Simulation summary

Within r2SCAN, a Zn atom (bonded to 4 O; 3.75 Å from the defect) at interstitial H (charge +1; as a hydroxyl; nearest metals Zn at 2.5 Å, Zn at 2.5 Å, In at 2.7 Å, Ga at 3.0 Å and Ga at 3.0 Å) in amorphous InGaZnO4 (cooled at 270 K/ps) (remark: such values missed their lab check; a learned potential made the glass; the sign means little, as η is near 1) is found to have a ⁶⁷Zn quadrupole coupling C_Q (eQV_zz/h) of -10.5 MHz and an EFG asymmetry parameter η of 0.95.